How well do first-principles methods describe WO3 (Pc)?

Band gap
- lab: 3.05 eV (optical gap, ε, single crystal, slightly reduced WO3-x, insulating phase below about 250 K)
- calculated, HSE06: 3.56 eV